- a-SiO₂ slab with 4.1 surface OH per nm², reaction [C2H3O2]* + HfCp(OMe)3 → OMe* + [C2H3O2]Hf(C5H5)(OMe)2 (HfCp(OMe)3 = (cyclopentadienyl)trimethoxohafnium) at a full inhibitor layer of acetic acid (bound by AcOH + OH* → C2H3O2* + H2O; 3.4 per nm²), less one molecule per cell,, lateral cell area 1.45 nm², under 10 Pa of gas: transition-state theory on HSE06-D3(BJ)//r²SCAN+rVV10 (remark: not checked against measurements; one patch of a glass that a learned potential made; the slab has a lower form; with estimated vibrations) log₁₀ of the net reaction rate per surface site (s⁻¹) at 150 °C, side reactions ignored -6.2, log₁₀ of the net reaction rate per surface site (s⁻¹) at 250 °C, side reactions ignored -5.9, log₁₀ of the net reaction rate per surface site (s⁻¹) at 350 °C, side reactions ignored -5.8